compound & space group & functional & result \\
\hline
potassium nitrate phase IV & Pnma, orthorhombic & r²SCAN & electron DOS effective mass 9.7 m₀; effective density of states at the conduction band edge at room temperature 7.6e+20 cm^-3; CB1–CB2 separation 0.00 eV; hole eff. mass 16 m₀; density of states effective mass of holes 16 m₀; valence-band effective DOS at room temperature 1.6e+21 cm^-3 \\
CeScO$_2$Se & P4mm, tetragonal & r²SCAN & electron DOS effective mass 4.2 m₀; effective density of states at the conduction band edge at room temperature 2.1e+20 cm^-3; energy separation to the next conduction band of the same spin 0.01 eV; hole eff. mass 42 m₀; density of states effective mass of holes 23 m₀; valence-band effective DOS at room temperature 2.8e+21 cm^-3 \\
lanthanum indate & R-3c, rhombohedral & r²SCAN & electron DOS effective mass 0.52 m₀; effective density of states at the conduction band edge at room temperature 9.4e+18 cm^-3; CB1–CB2 separation 0.73 eV; hole eff. mass 1.5 m₀; density of states effective mass of holes 6.3 m₀; valence-band effective DOS at room temperature 4e+20 cm^-3 \\
Nb$_2$Rh$_2$InSb & I-42d, tetragonal & r²SCAN & electron DOS effective mass 0.47 m₀; effective density of states at the conduction band edge at room temperature 8.2e+18 cm^-3; CB1–CB2 separation 0.00 eV; hole eff. mass 0.38 m₀; density of states effective mass of holes 0.73 m₀; valence-band effective DOS at room temperature 1.6e+19 cm^-3 \\
KAgY2F8 & Pmmm & r²SCAN & electron DOS effective mass 0.75 m₀; effective density of states at the conduction band edge at room temperature 1.6e+19 cm^-3; CB1–CB2 separation 1.77 eV; hole eff. mass 12 m₀; density of states effective mass of holes 21 m₀; valence-band effective DOS at room temperature 2.4e+21 cm^-3 \\
KAgPuCl5 & C2/c & r2SCAN+rVV10 & electron DOS effective mass 11 m₀; effective density of states at the conduction band edge at room temperature 8.9e+20 cm^-3; energy separation to the next conduction band of the same spin 0.00 eV; separation between E$_c$↑ and E$_c$↓ 1.60 eV; density of states effective mass of holes 25 m₀; valence-band effective DOS at room temperature 3.1e+21 cm^-3 \\
CuC2N3 & Cmcm & r2SCAN+rVV10 & electron DOS effective mass 0.75 m₀; effective density of states at the conduction band edge at room temperature 1.6e+19 cm^-3; CB1–CB2 separation 1.40 eV; hole eff. mass 1.3 m₀; density of states effective mass of holes 5.8 m₀; valence-band effective DOS at room temperature 3.5e+20 cm^-3 \\
Na$_4$Ga$_3$Ge$_3$O$_{12}$(BH$_4$) & P-43n, cubic & r²SCAN & electron DOS effective mass 0.48 m₀; effective density of states at the conduction band edge at room temperature 8.2e+18 cm^-3; CB1–CB2 separation 1.67 eV; hole eff. mass 23 m₀; density of states effective mass of holes 27 m₀; valence-band effective DOS at room temperature 3.5e+21 cm^-3 \\